Task: estimate the RPBE//rev-vdW-DF2 result for Al(C₂H₅)F* on Al-terminated RuAl(100) (remark: the same calculation in rev-vdW-DF2 missed its lab check).
Answer: formation energy relative to Al(s), CH₄(g), HF(g) and H₂(g) -0.11 eV

Task: estimate the rev-vdW-DF2 result for cyclo[CH(SiH)CHCHCHCH] adsorbed on Si-terminated C49-TiSi2(021) (axes a < c < b) (remark: this method missed its lab check).
Answer: E_f [SiH₄(g)/CH₄(g)/H₂(g) reference] 4.60 eV

Q: What does r2SCAN+rVV10//rev-vdW-DF2 give for OH/RhAl(110) with mixed Al/Rh termination (remark: the same calculation in rev-vdW-DF2 missed its lab check)?
A: The ΔE_form (ref. H₂O(g) and H₂(g)) is -0.76 eV.

Q: What does DD-PBE0 give for Cl on O's site in amorphous InGaZnO4 (cooled at 270 K/ps) (at an O site originally bonded to Ga at 1.82 Å, In at 2.14 Å, In at 2.32 Å, Fermi level at the conduction band minimum, against ½Cl2 and ½O2) (remark: a learned potential made the glass; not checked against measurements; one site in one model; includes a lasting rearrangement of the glass)?
A: The energy of formation for charge state +1 is 1.85 eV and the energy of formation for charge state -1 is 2.01 eV.